Computed values

According to DFT (r2SCAN), Al₂SbP (Cm) has a mixing enthalpy with respect to F4̄3m AlP and F4̄3m AlSb of 50.76 meV per atom.